Simulation summary

1. interstitial Zn near the interface of amorphous SiO2 on amorphous InGaZnO4 (model 2), 0.0 Å into the amorphous InGaZnO4 from interface 1, bonded to 4 O at charge +2: HSE06 (remark: one site in one model; shallow levels aren't counted; includes a wider rearrangement of the stack; the defect moves or rebonds away from this site) thermodynamically stable charge state for all Fermi levels in the gap of amorphous InGaZnO$_{4}$ 2 e
2. missing O atom near the interface of amorphous Al$_{2}$O$_{3}$ with amorphous InGaZnO$_{4}$, 2.5 Å into the a-InGaZnO$_{4}$ from interface 2: r²SCAN (remark: one site in one model; shallow levels aren't counted; the defect moves or rebonds away from this site; a lower state of another sort isn't counted; a lower structure may be missing) thermodynamically stable charge state for all Fermi levels in the gap of amorphous InGaZnO$_{4}$ 2 e
3. Sn replacing Ga, plus added F, near the interface of an amorphous HfO$_{2}$ layer on amorphous InGaZnO$_{4}$, 6.2 Å into the a-InGaZnO$_{4}$ from interface 1: HISS (remark: one site in one model; shallow levels aren't counted) thermodynamically stable charge state for all Fermi levels in the gap of amorphous InGaZnO$_{4}$ 0.00 e